First-principles data

[HISS] Bi₂Mg₂Sr(100) (space group #12), 9.8 Å thick layer: theoretical energy band gap = 0.00 eV
[DFT (PBEsol)] Sr₆CSeCl₆ (space group #123), neutral Cl vacancy defect (VCl) (site 1 of 3), 28 atoms per supercell, pure elements as reference: formation energy = 4.49 eV
[DFT (PBEsol)] V₂Nb₃C₂N₃ (space group #156), neutral C vacancy defect (Va_C) (next to 3 Nb and 3 V), 40 atoms per supercell, pure elements as reference: formation energy = 1.36 eV
[HSE06 hybrid DFT] Zn₂IrTa(110) (space group #216), 10.9 Å thick layer (remark: doubtful): vacuum work function = 4.56 eV
[DFT (PBEsol)] wolframite-type GaTaO4 (space group P2/c), (010) surface, 11.2 Å film: E_surf = 1.36 J/m2
[DFT (PBEsol)] In3Ga5P2As6 (space group P1), Si substituting for In (site 3 of 3), 1 in 6 (remark: doubtful): substitution energy E_sub = 0.65 eV
[HSE06 hybrid DFT] Ni₂VGe(010) (space group #11), 7.6 Å thick layer (remark: doubtful: it includes the strain energy of another functional's geometry): E_surf = 1.84 J/m2
[PET-OMat-S (machine-learned potential)] Ga₃NAs₂ (space group #20), neutral N vacancy defect (VN), 24 atoms per supercell, pure elements as reference: formation energy = 1.87 eV
[r2SCAN+rVV10] Ga₃ZnY₄(100) (space group #44), 9.9 Å thick layer: E_surf = 1.44 J/m2
[DFT (PBEsol)] ScGeTe(100) (space group #129), 17.2 Å thick layer: vacuum work function = 4.37 eV
[N12] TiRuRhIn (space group F-43m), (110) surface, 6.6 Å film: vacuum work function = 4.02 eV
[MACE-MPA-0 (machine-learned potential)] ZrRu3C (space group Pm-3m), Ta substituting for Zr, 1 in 8: substitution energy E_sub = 0.83 eV
[r2SCAN+SOC] FeNi5P (space group P4/mmm): magnetic moment per atom = 0.72 Bohr magnetons per atom
[DFT-LDA] CuNiYLa(110) (space group #38), 8.5 Å thick layer (remark: doubtful: it includes the strain energy of another functional's geometry): E_surf = 1.14 J/m2
[DFT (PBEsol)] Zn₂AgLa(001) (space group #62), 15.3 Å thick layer: density of states N(E) averaged over approximately E_F ± 0.2 eV = 0.767 states/eV per atom
[SevenNet-0 (machine-learned potential)] Zr₂Al₄C₅ (space group #166), Zr-site Na (NaZr), 1-in-6 replacement: substitution energy E_sub = 5.13 eV